Relaxed structures from a DFT study of interstitial Li at the intrinsic stacking fault on (111) in InSb (F-43m)

They can include metastable forms, forms that only their symmetry keeps from distorting, and reference structures, such as a clean host or a free molecule. Many lattices were held, and may come from another functional. Learned potentials proposed many of the starting structures, and made any amorphous part.

A periodic cell with the fault and a point defect at one site (60 In, 1 Li and 60 Sb atoms, charge +1), relaxed in r2SCAN:
121
Lattice="13.928 -8.0413 0 0 16.0826 0 0 0 18.9736" pbc="T T T"
Sb 11.608 -4.021 2.827
Sb 0.005 0.002 2.826
Sb 4.64 0.003 2.834
Sb 9.29 0.003 2.834
Sb 13.925 0.002 2.826
Sb 2.324 4.015 2.834
Sb 6.965 4.02 2.825
Sb 11.606 4.016 2.834
Sb 4.648 8.042 2.834
Sb 9.281 8.042 2.834
Sb 2.322 12.062 2.827
Sb 6.965 12.057 2.827
In 6.965 -1.341 3.749
In 2.322 6.701 3.748
In 11.608 6.701 3.748
In 9.288 -5.358 3.769
In 13.926 -5.361 3.769
In 11.609 -1.343 3.769
In 4.651 2.684 3.773
In 9.28 2.684 3.773
In 6.965 6.694 3.773
In 0.004 10.722 3.769
In 4.642 10.724 3.769
In 2.321 14.74 3.769
Sb 6.965 -1.394 6.597
Sb 2.327 -1.336 6.614
Sb 11.604 -1.336 6.614
Sb 0.008 2.681 6.613
Sb 4.654 2.686 6.629
Sb 9.276 2.686 6.63
Sb 13.923 2.682 6.613
Sb 2.276 6.728 6.597
Sb 6.965 6.689 6.63
Sb 11.654 6.727 6.597
Sb 4.646 10.716 6.614
Sb 9.284 10.715 6.614
In 6.966 1.259 7.53
In 4.574 5.402 7.529
In 9.356 5.401 7.529
In 11.611 -6.683 7.571
In 9.301 -2.692 7.571
In 13.912 -2.687 7.571
In 2.325 1.341 7.571
In 11.607 1.341 7.572
In 2.32 9.4 7.571
In 6.966 9.38 7.572
In 0.019 13.396 7.571
In 4.63 13.391 7.571
Li 6.964 4.021 9.132
Sb 11.6 -6.694 10.423
Sb 9.297 -2.679 10.423
Sb 13.926 -2.692 10.423
Sb 2.31 1.333 10.423
Sb 6.964 1.335 10.424
Sb 11.619 1.333 10.423
Sb 4.639 5.363 10.423
Sb 9.289 5.362 10.423
Sb 2.329 9.389 10.423
Sb 6.965 9.395 10.423
Sb 0.003 13.392 10.423
Sb 4.633 13.404 10.423
In 9.283 -5.356 11.392
In 13.925 -5.367 11.392
In 6.964 -1.379 11.39
In 11.613 -1.341 11.392
In 4.615 2.664 11.402
In 9.313 2.663 11.402
In 2.288 6.72 11.39
In 6.963 6.733 11.402
In 11.639 6.719 11.389
In 0.004 10.716 11.392
In 4.646 10.726 11.392
In 2.315 14.741 11.392
Sb 9.286 -5.359 14.24
Sb 2.321 -1.341 14.24
Sb 6.965 -1.337 14.237
Sb 11.61 -1.341 14.24
Sb 0 2.679 14.24
Sb 4.644 2.68 14.245
Sb 9.287 2.68 14.245
Sb 2.325 6.699 14.237
Sb 6.965 6.702 14.245
Sb 11.605 6.699 14.237
Sb 0.003 10.72 14.24
Sb 4.644 10.724 14.24
In 11.606 -6.7 15.184
In 4.643 -2.678 15.184
In 9.289 -2.678 15.184
In 2.318 1.338 15.183
In 6.966 1.341 15.184
In 11.613 1.337 15.184
In 0.002 5.358 15.183
In 4.644 5.361 15.184
In 9.287 5.361 15.184
In 2.325 9.382 15.184
In 6.966 9.387 15.184
In 0.001 13.4 15.184
Sb 4.644 -2.678 18.025
Sb 9.285 -2.679 18.024
Sb 2.323 1.34 18.023
Sb 6.965 1.338 18.024
Sb 11.607 1.34 18.023
Sb 0.003 5.36 18.024
Sb 4.642 5.361 18.024
Sb 9.287 5.361 18.024
Sb 13.926 5.36 18.024
Sb 2.323 9.379 18.025
Sb 6.964 9.381 18.023
Sb 11.606 9.379 18.024
In 6.965 -4.021 18.961
In 11.608 -4.021 18.959
In 0.002 0 18.961
In 4.642 0.002 18.966
In 9.288 0.001 18.966
In 2.323 4.018 18.966
In 6.965 4.02 18.956
In 11.607 4.018 18.966
In 0 8.041 18.961
In 4.646 8.041 18.966
In 9.284 8.042 18.966
In 2.322 12.062 18.959

A periodic cell with the fault and a point defect at one site (60 In, 1 Li and 60 Sb atoms, charge +1), relaxed in r2SCAN:
121
Lattice="13.928 -8.0413 0 0 16.0826 0 0 0 18.9736" pbc="T T T"
In 6.963 -4.019 0.004
In 11.598 -4.014 0.006
In 4.641 -0.008 0.006
In 9.289 -0.001 0.008
In 13.919 0.006 0.006
In 6.971 4.027 0.006
In 11.605 4.022 0.004
In 4.65 8.047 0.006
In 9.28 8.04 0.007
In 2.32 12.069 0.008
In -0.001 16.075 0.005
Sb 6.962 -4.018 2.839
Sb 11.604 -4.015 2.841
Sb 0 0.001 2.84
Sb 4.638 0.001 2.84
Sb 9.285 0.001 2.842
Sb 13.923 0.001 2.84
Sb 2.319 4.022 2.82
Sb 6.962 4.026 2.841
Sb 11.605 4.023 2.839
Sb 4.643 8.042 2.84
Sb 9.281 8.043 2.842
Sb 2.319 12.066 2.842
In 9.283 -5.359 3.777
In 2.319 -1.338 3.786
In 6.962 -1.338 3.777
In 11.604 -1.338 3.787
In -0.001 2.683 3.772
In 4.64 2.683 3.772
In 9.283 2.683 3.777
In 13.926 2.683 3.777
In 2.319 6.702 3.772
In 6.962 6.704 3.786
In 11.605 6.704 3.776
In 4.641 10.724 3.777
Sb 9.285 -5.359 6.617
Sb 2.32 -1.338 6.627
Sb 6.961 -1.337 6.618
Sb 11.605 -1.338 6.627
Sb 0.001 2.684 6.616
Sb 4.638 2.684 6.616
Sb 9.281 2.683 6.617
Sb 2.319 6.7 6.615
Sb 6.962 6.703 6.627
Sb 11.606 6.704 6.617
Sb -0.001 10.721 6.617
Sb 4.64 10.721 6.617
In 11.608 -6.698 7.559
In 4.644 -2.681 7.559
In 9.28 -2.679 7.56
In 2.32 1.344 7.565
In 6.96 1.344 7.559
In 11.604 1.346 7.56
In 0 5.362 7.565
In 4.639 5.362 7.565
In 9.288 5.363 7.559
In 13.924 5.36 7.559
In 2.32 9.38 7.559
In 6.964 9.387 7.56
Sb 4.648 -2.684 10.414
Sb 9.277 -2.683 10.415
Sb 2.32 1.346 10.425
Sb 6.965 1.34 10.417
Sb 11.605 1.349 10.414
Sb 0.003 5.359 10.425
Sb 4.637 5.359 10.425
Sb 9.292 5.359 10.414
Sb 13.921 5.357 10.414
Sb 2.32 9.385 10.417
Sb 6.964 9.391 10.415
Sb 11.603 9.381 10.417
In 11.6 -1.337 11.33
In 6.967 6.704 11.33
In 2.32 14.738 11.33
In 9.286 -5.36 11.367
In 13.92 -5.364 11.367
In 6.961 -1.338 11.367
In 4.648 2.677 11.366
In 9.282 2.681 11.366
In 2.32 6.709 11.367
In 11.606 6.703 11.366
In 0 10.721 11.367
In 4.64 10.72 11.366
Sb 13.903 -5.377 14.24
Sb 9.293 -5.349 14.224
Sb 6.951 -1.34 14.224
Sb 11.53 -1.296 14.188
Sb 4.673 2.665 14.24
Sb 9.278 2.691 14.224
Sb 13.922 2.669 14.224
Sb 2.322 6.732 14.24
Sb 7.041 6.746 14.188
Sb 11.62 6.702 14.224
Sb 4.648 10.71 14.224
Sb 2.321 14.653 14.188
Li 2.324 4.018 14.715
In 9.261 -2.682 15.194
In 13.794 -2.603 15.186
In 2.324 1.184 15.186
In 7.006 1.316 15.226
In 11.596 1.364 15.194
In 13.914 5.34 15.194
In 4.779 5.439 15.186
In 9.311 5.36 15.193
In 2.321 9.428 15.225
In 6.975 9.405 15.193
In 11.567 9.359 15.225
In 4.657 13.382 15.194
Sb 9.28 -2.677 18.029
Sb 13.918 -2.674 18.023
Sb 2.32 1.331 18.023
Sb 11.602 1.344 18.029
Sb 4.65 5.367 18.023
Sb 9.287 5.364 18.029
Sb 6.966 9.385 18.029
Sb -0.001 13.399 18.029
Sb 4.641 13.399 18.029
Sb 11.606 -6.699 18.052
Sb 6.962 1.342 18.053
Sb 2.32 9.382 18.052
In 2.32 4.022 18.954

A periodic cell with the fault and a point defect at one site (60 In, 1 Li and 60 Sb atoms, charge +1), relaxed in r2SCAN:
121
Lattice="13.928 -8.0413 0 0 16.0826 0 0 0 18.9736" pbc="T T T"
Li 2.369 1.367 1.878
Sb 11.595 -4.013 2.83
Sb 4.675 -0.014 2.846
Sb 9.295 0.012 2.828
Sb 13.918 0.002 2.828
Sb 6.979 4.03 2.829
Sb 11.614 4.015 2.828
Sb 2.325 4.055 2.845
Sb 4.658 8.045 2.828
Sb 13.918 8.035 2.84
Sb 9.284 8.051 2.828
Sb 2.322 12.049 2.83
Sb 6.96 12.053 2.828
In 9.283 -5.358 3.791
In 13.9 -5.337 3.807
In 7.024 -1.37 3.807
In 11.605 -1.339 3.791
In 4.68 2.702 3.812
In 9.291 2.687 3.791
In 6.972 6.704 3.791
In 11.567 6.679 3.801
In 2.325 6.768 3.806
In 0.001 10.719 3.791
In 4.643 10.72 3.791
In 2.328 14.707 3.808
Sb 9.28 -5.359 6.628
Sb 13.926 -5.36 6.639
Sb 2.32 -1.34 6.639
Sb 6.958 -1.338 6.638
Sb 11.601 -1.338 6.628
Sb 4.641 2.68 6.642
Sb 9.287 2.683 6.628
Sb 13.926 2.676 6.628
Sb 2.32 6.696 6.638
Sb 6.966 6.703 6.628
Sb 11.611 6.705 6.635
Sb 4.64 10.717 6.628
In 11.599 -6.696 7.579
In 9.284 -2.681 7.579
In 13.918 -2.677 7.58
In 2.319 1.34 7.583
In 6.97 1.345 7.58
In 11.605 1.34 7.58
In 4.649 5.365 7.58
In 9.285 5.362 7.577
In 2.319 9.382 7.579
In 6.962 9.382 7.58
In -0.001 13.394 7.579
In 4.64 13.394 7.58
Sb 11.604 -6.701 10.43
Sb 9.283 -2.681 10.43
Sb 13.925 -2.68 10.431
Sb 2.319 1.34 10.434
Sb 6.963 1.34 10.431
Sb 11.605 1.34 10.43
Sb 4.642 5.362 10.431
Sb 9.284 5.361 10.428
Sb 13.926 5.36 10.431
Sb 2.319 9.381 10.43
Sb 6.962 9.381 10.43
Sb 4.641 13.401 10.431
In 13.924 -5.361 11.376
In 6.962 -1.341 11.375
In 11.603 -1.34 11.378
In 4.642 2.681 11.375
In 9.284 2.681 11.377
In 13.925 2.679 11.377
In 2.319 6.701 11.375
In 6.963 6.701 11.377
In 11.604 6.7 11.375
In 4.64 10.72 11.378
In 9.282 10.721 11.377
In 2.319 14.74 11.376
Sb 13.915 -5.355 14.234
Sb 6.966 -1.343 14.23
Sb 11.604 -1.339 14.231
Sb 4.654 2.688 14.232
Sb 9.286 2.681 14.231
Sb 13.926 2.679 14.231
Sb 2.319 6.705 14.23
Sb 6.964 6.702 14.231
Sb 11.601 6.699 14.229
Sb 4.642 10.72 14.231
Sb 9.283 10.722 14.231
Sb 2.32 14.729 14.234
In 2.322 1.341 15.108
In 4.649 -2.684 15.171
In 9.287 -2.682 15.173
In 6.97 1.335 15.17
In 11.606 1.34 15.174
In 0 5.369 15.171
In 4.64 5.37 15.17
In 9.281 5.359 15.173
In 13.918 5.358 15.172
In 2.32 9.385 15.173
In 6.963 9.382 15.174
In 11.599 9.376 15.172
Sb 11.595 -6.695 18.016
Sb 9.285 -2.681 18.017
Sb 13.913 -2.673 18.015
Sb 2.324 1.342 17.989
Sb 6.977 1.347 18.015
Sb 11.606 1.341 18.018
Sb 4.655 5.369 18.015
Sb 9.284 5.361 18.017
Sb 2.32 9.382 18.017
Sb 6.964 9.382 18.018
Sb -0.001 13.39 18.016
Sb 4.642 13.386 18.016
In 4.678 -0.021 18.939
In 2.32 4.062 18.939
In 13.9 8.025 18.939
In 6.97 -4.023 18.962
In 11.602 -4.019 18.965
In 9.291 -0.004 18.961
In 6.968 4.023 18.965
In 11.6 4.019 18.962
In 0 8.048 18.962
In 4.641 8.049 18.961
In 9.28 8.037 18.962
In 2.319 12.057 18.965

A periodic cell with the fault and a point defect at one site (60 In, 1 Li and 60 Sb atoms, charge +1), relaxed in r2SCAN:
121
Lattice="13.928 -8.0413 0 0 16.0826 0 0 0 18.9736" pbc="T T T"
Sb 6.962 -4.019 2.825
Sb 11.611 -4.019 2.831
Sb 0 0 2.825
Sb 4.641 -0.004 2.832
Sb 9.285 0 2.825
Sb 2.317 4.022 2.831
Sb 6.967 4.022 2.825
Sb 11.604 4.024 2.832
Sb 0 8.039 2.825
Sb 4.643 8.042 2.825
Sb 9.287 8.037 2.832
Sb 2.325 12.066 2.832
In 9.286 -5.36 3.749
In 4.643 2.681 3.749
In 0 10.722 3.749
In 2.316 -1.337 3.771
In 6.967 -1.34 3.766
In 11.606 -1.337 3.766
In 0 2.675 3.771
In 9.284 2.679 3.766
In 2.323 6.704 3.766
In 6.962 6.701 3.766
In 11.612 6.705 3.771
In 4.645 10.72 3.766
Sb 9.245 -5.337 6.597
Sb 2.312 -1.335 6.627
Sb 6.959 -1.339 6.611
Sb 11.608 -1.345 6.611
Sb 0 2.671 6.627
Sb 4.682 2.704 6.597
Sb 9.289 2.685 6.611
Sb 2.319 6.697 6.611
Sb 6.969 6.702 6.611
Sb 11.615 6.707 6.627
Sb 0 10.677 6.597
Sb 4.639 10.726 6.611
In 11.546 -6.665 7.531
In 2.382 1.376 7.532
In 0 13.333 7.532
In 4.642 -2.679 7.566
In 9.283 -2.664 7.566
In 6.979 1.335 7.566
In 11.595 1.331 7.566
In 0 5.361 7.566
In 4.645 5.377 7.566
In 9.286 5.362 7.567
In 2.334 9.373 7.566
In 6.95 9.376 7.566
Li 0 0.001 9.263
Sb 11.597 -6.695 10.426
Sb 4.655 -2.688 10.419
Sb 9.292 -2.671 10.419
Sb 2.33 1.346 10.426
Sb 6.968 1.33 10.419
Sb 11.595 1.342 10.419
Sb 0 5.376 10.419
Sb 4.635 5.37 10.419
Sb 9.272 5.354 10.419
Sb 2.332 9.383 10.419
Sb 6.96 9.371 10.419
Sb -0.001 13.392 10.426
In 9.245 -5.338 11.392
In 2.351 -1.358 11.403
In 6.966 -1.345 11.389
In 11.608 -1.335 11.389
In -0.001 2.716 11.403
In 4.682 2.703 11.392
In 9.279 2.68 11.389
In 2.318 6.706 11.389
In 6.96 6.696 11.389
In 11.575 6.683 11.403
In -0.001 10.675 11.392
In 4.648 10.721 11.389
Sb 9.288 -5.362 14.237
Sb 2.323 -1.34 14.245
Sb 6.966 -1.341 14.237
Sb 11.608 -1.337 14.237
Sb 0.001 2.683 14.245
Sb 4.641 2.68 14.237
Sb 9.284 2.68 14.237
Sb 2.321 6.704 14.237
Sb 6.963 6.7 14.237
Sb 11.606 6.701 14.245
Sb 0.001 10.725 14.237
Sb 4.645 10.721 14.237
In 11.608 -6.7 15.184
In 4.65 -2.683 15.183
In 9.289 -2.678 15.182
In 2.322 1.341 15.184
In 6.965 1.338 15.182
In 11.605 1.342 15.182
In 0.001 5.369 15.183
In 4.641 5.363 15.182
In 9.28 5.358 15.182
In 2.325 9.384 15.182
In 6.965 9.379 15.182
In 0.001 13.403 15.184
Sb 11.606 -6.7 18.023
Sb 4.643 -2.68 18.021
Sb 9.287 -2.682 18.022
Sb 2.323 1.341 18.023
Sb 6.962 1.34 18.022
Sb 11.607 1.343 18.022
Sb 0 5.362 18.021
Sb 4.641 5.36 18.022
Sb 9.285 5.361 18.021
Sb 2.321 9.384 18.022
Sb 6.966 9.381 18.022
Sb 0 13.401 18.023
In 6.965 -4.02 18.959
In 11.61 -4.019 18.964
In 0.001 0.001 18.956
In 4.643 -0.002 18.964
In 9.286 0.001 18.958
In 2.32 4.022 18.964
In 6.964 4.021 18.959
In 11.605 4.023 18.964
In 0.001 8.042 18.959
In 4.643 8.042 18.958
In 9.286 8.04 18.964
In 2.324 12.064 18.964

A periodic cell with the fault and a point defect at one site (60 In, 1 Li and 60 Sb atoms, charge +1), relaxed in r2SCAN:
121
Lattice="13.928 -8.0413 0 0 16.0826 0 0 0 18.9736" pbc="T T T"
Sb 6.973 -4.025 2.825
Sb 11.617 -4.03 2.832
Sb 0.005 -0.001 2.832
Sb 4.655 -0.001 2.833
Sb 9.291 -0.003 2.825
Sb 2.33 4.016 2.825
Sb 6.971 4.011 2.833
Sb 11.615 4.016 2.825
Sb 0.013 8.038 2.832
Sb 4.647 8.038 2.831
Sb 9.297 8.038 2.825
Sb 2.33 12.054 2.825
In 2.33 -1.345 3.748
In 11.615 -1.344 3.749
In 6.973 6.697 3.748
In 9.292 -5.365 3.767
In 6.975 -1.347 3.767
In 0.015 2.679 3.772
In 4.645 2.68 3.773
In 9.297 2.676 3.767
In 2.331 6.69 3.771
In 11.614 6.694 3.767
In 0.008 10.72 3.767
In 4.653 10.72 3.767
Sb 9.3 -5.364 6.611
Sb 6.97 -1.341 6.612
Sb 11.576 -1.322 6.597
Sb 0.018 2.679 6.628
Sb 4.64 2.682 6.63
Sb 9.288 2.675 6.611
Sb 2.332 6.686 6.627
Sb 7.017 6.721 6.596
Sb 11.62 6.7 6.611
Sb 0.01 10.711 6.611
Sb 4.65 10.71 6.611
Sb 2.331 14.686 6.596
In 13.877 -2.65 7.53
In 2.329 1.258 7.531
In 4.718 5.396 7.531
In 11.616 -6.705 7.568
In 9.28 -2.691 7.567
In 6.971 1.336 7.568
In 11.613 1.35 7.567
In 9.312 5.349 7.567
In 13.924 5.345 7.568
In 2.33 9.376 7.568
In 6.976 9.393 7.567
In 4.666 13.386 7.567
Li 2.357 4.001 9.202
Sb 4.665 -2.686 10.42
Sb 9.293 -2.697 10.42
Sb 2.332 1.323 10.426
Sb 6.986 1.327 10.42
Sb 11.624 1.341 10.42
Sb 9.301 5.343 10.42
Sb 0.008 5.356 10.423
Sb 4.662 5.36 10.426
Sb 2.331 9.389 10.42
Sb 6.967 9.384 10.42
Sb 11.605 9.369 10.42
Sb -0.001 13.398 10.42
In 13.909 -5.386 11.402
In 6.981 -1.347 11.389
In 11.584 -1.328 11.388
In 4.682 2.657 11.404
In 9.299 2.668 11.389
In 2.332 6.729 11.402
In 7.014 6.716 11.391
In 11.611 6.695 11.39
In 0.012 10.721 11.389
In 4.649 10.72 11.389
In 9.292 10.71 11.388
In 2.333 14.69 11.391
Sb 2.331 -1.342 14.237
Sb 6.976 -1.346 14.237
Sb 11.62 -1.347 14.235
Sb 0.008 2.675 14.245
Sb 4.653 2.675 14.246
Sb 9.297 2.674 14.237
Sb 2.331 6.698 14.245
Sb 6.971 6.695 14.237
Sb 11.614 6.695 14.238
Sb 0.01 10.719 14.237
Sb 4.652 10.719 14.237
Sb 9.293 10.716 14.237
In 4.655 -2.684 15.182
In 9.296 -2.688 15.181
In 2.331 1.336 15.184
In 6.98 1.332 15.182
In 11.619 1.336 15.181
In 0.01 5.356 15.184
In 4.652 5.357 15.184
In 9.295 5.353 15.182
In 2.331 9.384 15.182
In 6.972 9.378 15.182
In 11.611 9.374 15.182
In 0.008 13.399 15.182
Sb 11.615 -6.705 18.021
Sb 4.65 -2.682 18.023
Sb 9.296 -2.685 18.022
Sb 2.329 1.334 18.024
Sb 6.972 1.336 18.021
Sb 11.617 1.334 18.022
Sb 0.007 5.357 18.024
Sb 4.652 5.357 18.024
Sb 9.291 5.356 18.023
Sb 2.329 9.377 18.021
Sb 6.97 9.376 18.022
Sb 0.008 13.4 18.022
In 6.973 -4.025 18.958
In 11.616 -4.027 18.964
In 0.006 -0.003 18.964
In 4.653 -0.002 18.965
In 9.294 -0.004 18.959
In 2.33 4.016 18.956
In 6.971 4.014 18.965
In 11.615 4.016 18.958
In 0.011 8.038 18.964
In 4.649 8.038 18.964
In 9.294 8.037 18.959
In 2.33 12.058 18.96

A periodic cell with the fault and a point defect at one site (60 In, 1 Li and 60 Sb atoms, charge +1), relaxed in r2SCAN:
121
Lattice="13.928 -8.0413 0 0 16.0826 0 0 0 18.9736" pbc="T T T"
Li 2.322 1.339 1.886
Sb 11.594 -4.013 2.827
Sb 4.668 -0.013 2.843
Sb 9.292 0.01 2.826
Sb 13.917 0.002 2.826
Sb 2.321 4.049 2.842
Sb 6.977 4.029 2.827
Sb 11.612 4.012 2.826
Sb 4.655 8.043 2.826
Sb 13.906 8.028 2.842
Sb 9.28 8.051 2.826
Sb 2.322 12.048 2.827
Sb 6.959 12.053 2.826
In 9.283 -5.357 3.788
In 13.895 -5.341 3.807
In 7.018 -1.369 3.803
In 11.604 -1.338 3.788
In 4.676 2.701 3.807
In 9.289 2.684 3.788
In 6.969 6.703 3.788
In 11.556 6.672 3.803
In 2.322 6.763 3.803
In 0.001 10.719 3.789
In 4.643 10.719 3.788
In 2.323 14.705 3.808
Sb 9.281 -5.358 6.625
Sb 2.321 -1.339 6.638
Sb 6.959 -1.337 6.636
Sb 11.603 -1.337 6.625
Sb 0 2.681 6.638
Sb 4.643 2.681 6.638
Sb 9.289 2.683 6.625
Sb 2.321 6.696 6.635
Sb 6.968 6.704 6.625
Sb 11.611 6.705 6.635
Sb 0 10.718 6.626
Sb 4.643 10.718 6.625
In 11.6 -6.695 7.577
In 9.286 -2.68 7.576
In 13.921 -2.676 7.577
In 2.322 1.341 7.581
In 6.971 1.346 7.577
In 11.607 1.341 7.577
In 4.651 5.365 7.577
In 9.286 5.362 7.576
In 2.322 9.383 7.576
In 6.964 9.383 7.577
In 0.001 13.395 7.578
In 4.642 13.394 7.578
Sb 11.606 -6.7 10.428
Sb 4.643 -2.681 10.428
Sb 9.286 -2.68 10.427
Sb 2.321 1.341 10.432
Sb 6.965 1.341 10.428
Sb 11.607 1.341 10.428
Sb -0.001 5.362 10.428
Sb 4.643 5.362 10.428
Sb 9.285 5.361 10.427
Sb 2.321 9.382 10.427
Sb 6.964 9.382 10.427
Sb 0 13.402 10.428
In 9.284 -5.36 11.375
In 13.926 -5.36 11.374
In 6.964 -1.34 11.373
In 11.605 -1.339 11.375
In 4.643 2.681 11.373
In 9.286 2.681 11.375
In 2.321 6.702 11.372
In 6.964 6.702 11.375
In 11.605 6.701 11.373
In -0.001 10.721 11.375
In 4.642 10.721 11.375
In 2.321 14.741 11.374
Sb 9.284 -5.36 14.229
Sb 13.917 -5.353 14.231
Sb 6.968 -1.341 14.227
Sb 11.606 -1.338 14.228
Sb 4.655 2.688 14.231
Sb 9.288 2.681 14.229
Sb 2.322 6.707 14.227
Sb 6.965 6.704 14.228
Sb 11.603 6.7 14.227
Sb 0 10.721 14.229
Sb 4.644 10.721 14.229
Sb 2.322 14.73 14.231
In 2.322 1.341 15.108
In 4.652 -2.682 15.169
In 9.289 -2.681 15.171
In 6.972 1.336 15.169
In 11.608 1.341 15.172
In 0.002 5.371 15.168
In 4.642 5.371 15.168
In 9.283 5.36 15.171
In 13.92 5.359 15.169
In 2.322 9.386 15.171
In 6.965 9.383 15.172
In 11.601 9.377 15.169
Sb 11.594 -6.693 18.013
Sb 9.286 -2.68 18.014
Sb 13.916 -2.672 18.013
Sb 2.322 1.341 17.989
Sb 6.977 1.348 18.013
Sb 11.607 1.341 18.016
Sb 4.655 5.369 18.013
Sb 9.285 5.362 18.014
Sb 2.321 9.383 18.014
Sb 6.964 9.382 18.016
Sb 0 13.389 18.014
Sb 4.643 13.388 18.014
In 4.677 -0.018 18.938
In 2.322 4.061 18.937
In 13.895 8.023 18.937
In 6.971 -4.022 18.96
In 11.603 -4.017 18.962
In 9.291 -0.003 18.959
In 6.969 4.024 18.963
In 11.601 4.02 18.959
In 0.001 8.049 18.959
In 4.642 8.049 18.959
In 9.28 8.038 18.959
In 2.322 12.058 18.963

A periodic cell with the fault and a point defect at one site (60 In, 1 Li and 60 Sb atoms, charge +1), relaxed in r2SCAN:
121
Lattice="13.928 -8.0413 0 0 16.0826 0 0 0 18.9736" pbc="T T T"
In 11.578 -4.026 0.006
In 0.004 0.003 0.006
In 9.283 0.003 0.006
In 13.921 0.033 0.006
In 11.636 4.015 0.006
In 4.643 8.04 0.006
In 9.294 8.074 0.006
In 2.305 12.045 0.006
In 6.981 12.045 0.006
Li 4.642 2.731 0.905
Sb 6.964 -4.018 2.84
Sb 11.611 -4.023 2.84
Sb 4.643 0.018 2.821
Sb 9.294 -0.007 2.839
Sb 2.336 4.012 2.816
Sb 6.949 4.012 2.816
Sb 11.603 4.018 2.84
Sb 0.003 8.039 2.84
Sb 9.283 8.038 2.84
Sb 13.92 8.034 2.839
Sb 4.643 8.051 2.839
Sb 2.322 12.064 2.84
In 9.286 -5.362 3.788
In 2.316 -1.336 3.776
In 6.971 -1.336 3.776
In 11.615 -1.346 3.79
In 0.003 2.67 3.775
In 9.284 2.67 3.775
In 2.331 6.704 3.775
In 6.956 6.704 3.775
In 11.6 6.695 3.79
In 0.001 10.721 3.788
In 4.644 10.731 3.791
In 4.642 2.679 3.906
Sb 9.286 -5.363 6.626
Sb 6.959 -1.346 6.617
Sb 11.607 -1.341 6.628
Sb 0.001 2.686 6.616
Sb 9.287 2.686 6.616
Sb 2.316 6.697 6.616
Sb 6.971 6.697 6.616
Sb 11.608 6.7 6.628
Sb 0.001 10.72 6.626
Sb 4.644 10.72 6.629
Sb 2.328 14.737 6.617
Sb 4.643 2.68 6.706
In 11.61 -6.7 7.568
In 9.284 -2.682 7.569
In 2.296 1.324 7.58
In 6.992 1.324 7.58
In 11.606 1.341 7.568
In -0.001 5.361 7.58
In 4.644 5.391 7.581
In 9.288 5.361 7.58
In 2.322 9.378 7.569
In 6.967 9.378 7.569
In 0.004 13.401 7.569
In 4.644 13.399 7.58
Sb 11.61 -6.699 10.421
Sb 4.643 -2.681 10.432
Sb 9.282 -2.681 10.422
Sb 2.318 1.337 10.431
Sb 6.968 1.337 10.43
Sb 11.605 1.343 10.421
Sb 0.001 5.36 10.432
Sb 4.643 5.365 10.431
Sb 9.286 5.36 10.432
Sb 2.321 9.378 10.422
Sb 6.966 9.378 10.422
Sb 0.005 13.402 10.422
In 9.286 -5.362 11.368
In 6.965 -1.342 11.379
In 11.602 -1.339 11.364
In -0.001 2.679 11.378
In 4.643 2.68 11.36
In 9.286 2.679 11.378
In 2.321 6.701 11.379
In 6.964 6.701 11.379
In 11.611 6.703 11.364
In 0 10.721 11.368
In 4.643 10.716 11.366
In 2.321 14.741 11.379
Sb 9.286 -5.361 14.225
Sb 2.318 -1.336 14.236
Sb 6.97 -1.335 14.235
Sb 11.6 -1.336 14.219
Sb 0.003 2.674 14.235
Sb 4.644 2.679 14.218
Sb 9.285 2.674 14.235
Sb 2.33 6.703 14.235
Sb 6.958 6.703 14.236
Sb 11.616 6.706 14.219
Sb 0.001 10.722 14.225
Sb 4.644 10.714 14.221
In 13.925 -2.678 15.135
In 9.291 5.363 15.136
In 4.645 13.399 15.14
In 11.604 -6.701 15.172
In 9.288 -2.684 15.172
In 2.332 1.346 15.175
In 6.957 1.346 15.175
In 11.612 1.341 15.172
In 4.644 5.349 15.174
In 2.321 9.385 15.172
In 6.967 9.385 15.173
In 0 13.399 15.172
Sb 11.619 -6.694 18.016
Sb 9.275 -2.672 18.016
Sb 13.848 -2.631 17.983
Sb 11.595 1.347 18.016
Sb 2.338 1.355 18.034
Sb 6.948 1.354 18.034
Sb 4.643 5.343 18.034
Sb 9.365 5.409 17.984
Sb 2.324 9.373 18.016
Sb 6.962 9.373 18.016
Sb 4.643 13.327 17.989
Sb 0.011 13.41 18.016
In 4.643 -0.117 18.927
In 2.201 4.092 18.918
In 7.084 4.091 18.918
